Simulation summary

amorphous Si$_3$N$_4$, surface groups: 4.3 NH$_2$/nm² + 4.3 NH/nm², WCl5 adsorbed, 1.16 nm² supercell; transition-state theory on optB88-vdW//r²SCAN+rVV10 (remark: not checked against measurements; includes a surface proton's move; one patch of a glass that a learned potential made; the slab has a lower form); activation energy of non-dissociative desorption at 250 °C (Arrhenius) 2.19 eV; log10 of the first-order rate constant for molecular desorption in s⁻¹ at 150 °C -7.2; log10 of the first-order rate constant for molecular desorption in s⁻¹ at 250 °C -2.2; log10 of the first-order rate constant for molecular desorption in s⁻¹ at 350 °C 1.2; log10 of the first-order rate constant for molecular desorption in s⁻¹ at 450 °C 3.6
SiOCH, modeled as methylated amorphous SiO$_2$ with 2.8 Si-CH$_3$ and 1.4 OH per nm², tris(tert-butoxy)(hydroxy)silane adsorbed, 1.45 nm² supercell; transition-state theory on HSE06-D3(BJ)//r²SCAN+rVV10 (remark: not checked against measurements; one patch of a glass that a learned potential made; the slab may have a lower form); activation energy of non-dissociative desorption at 250 °C (Arrhenius) 1.09 eV; log10 of the first-order rate constant for molecular desorption in s⁻¹ at 150 °C 7.0; log10 of the first-order rate constant for molecular desorption in s⁻¹ at 250 °C 9.5; log10 of the first-order rate constant for molecular desorption in s⁻¹ at 350 °C 11.2; log10 of the first-order rate constant for molecular desorption in s⁻¹ at 450 °C 12.3
amorphous Al2O3 with 7.2 OH per nm², MoOCl4 adsorbed on a full inhibitor layer of acetylacetone (enol) (bound by Hacac + OH* → C5H7O2* + H2O; 3.6 per nm²), less one molecule per cell,, 1.11 nm² cell; transition-state theory on r²SCAN+rVV10 (remark: not checked against measurements; a better pose may have been missed; one patch of a glass that a learned potential made; the slab has a lower form; with estimated vibrations); activation energy of non-dissociative desorption at 400 °C (Arrhenius) 0.61 eV; log10(ν$_{des}$ / s⁻¹) for desorption of the intact molecule at 400 °C 16.6; log10 of the first-order rate constant for molecular desorption in s⁻¹ at 250 °C 10.7; log10 of the first-order rate constant for molecular desorption in s⁻¹ at 400 °C 12.0; log10 of the first-order rate constant for molecular desorption in s⁻¹ at 550 °C 12.8
pristine TiN(100), MoO2Cl2 adsorbed on a full inhibitor layer of 1,2,4-triazole (bound by triazole → C2H2N3* + ½ H2; 5.6 per nm²), less one molecule per cell,, 1.78 nm² supercell; transition-state theory on r²SCAN+rVV10 (remark: not checked against measurements; with estimated vibrations); activation energy of non-dissociative desorption at 400 °C (Arrhenius) 1.93 eV; log10(ν$_{des}$ / s⁻¹) for desorption of the intact molecule at 400 °C 19.1; log10 of the first-order rate constant for molecular desorption in s⁻¹ at 250 °C 0.5; log10 of the first-order rate constant for molecular desorption in s⁻¹ at 400 °C 4.7; log10 of the first-order rate constant for molecular desorption in s⁻¹ at 550 °C 7.3
bare Ru(0001) slab, tricarbonyl(trimethylenemethane)ruthenium adsorbed on a full inhibitor layer of thiophene (bound by thiophene → C4H4S*; 2.5 per nm²), less one molecule per cell,, 1.57 nm² supercell; transition-state theory on optB88-vdW//r²SCAN+rVV10 (remark: not checked against measurements; it binds more strongly between the inhibitors; with estimated vibrations); activation energy of non-dissociative desorption at 250 °C (Arrhenius) 0.74 eV; log10 of the first-order rate constant for molecular desorption in s⁻¹ at 150 °C 8.7; log10 of the first-order rate constant for molecular desorption in s⁻¹ at 250 °C 10.4; log10 of the first-order rate constant for molecular desorption in s⁻¹ at 350 °C 11.6
bare Mo(110) slab, H2O adsorbed on a full inhibitor layer of acetic acid (bound by AcOH → C2H3O* + O* + ½ H2; 3.9 per nm²), 1.54 nm² supercell; transition-state theory on r²SCAN+rVV10 (remark: this method missed its lab check on layers' densities and losses); activation energy of non-dissociative desorption at 250 °C (Arrhenius) 0.41 eV; log10(ν$_{des}$ / s⁻¹) for desorption of the intact molecule at 250 °C 15.0; log10 of the first-order rate constant for molecular desorption in s⁻¹ at 150 °C 10.2; log10 of the first-order rate constant for molecular desorption in s⁻¹ at 250 °C 11.1; log10 of the first-order rate constant for molecular desorption in s⁻¹ at 350 °C 11.7; log10 of the first-order rate constant for molecular desorption in s⁻¹ at 450 °C 12.1
bare W(110) slab, Mo(CO)6 adsorbed on a full inhibitor layer of 3-hexyne (bound by hexyne → C6H9* + ½ H2; 3.4 per nm²), 1.48 nm² supercell; transition-state theory on optB88-vdW//r²SCAN+rVV10 (remark: not checked against measurements; with estimated vibrations); activation energy of non-dissociative desorption at 250 °C (Arrhenius) 0.43 eV; log10 of the first-order rate constant for molecular desorption in s⁻¹ at 150 °C 11.3; log10 of the first-order rate constant for molecular desorption in s⁻¹ at 250 °C 12.3; log10 of the first-order rate constant for molecular desorption in s⁻¹ at 350 °C 12.9
amorphous HfO$_2$ with 6.7 OH per 100 Å² of surface, (cyclopentadienyl)tris(dimethylamido)hafnium adsorbed on a full inhibitor layer of butylphosphonic acid (bound by BuPO3H2 + OH* → PC4H10O3* + H2O; 3.3 per nm²), 1.19 nm² supercell; transition-state theory on HSE06-D3(BJ)//r²SCAN+rVV10 (remark: not checked against measurements; one patch of a glass that a learned potential made; with estimated vibrations); activation energy of non-dissociative desorption at 250 °C (Arrhenius) 0.78 eV; log10 of the first-order rate constant for molecular desorption in s⁻¹ at 150 °C 9.8; log10 of the first-order rate constant for molecular desorption in s⁻¹ at 250 °C 11.6; log10 of the first-order rate constant for molecular desorption in s⁻¹ at 350 °C 12.8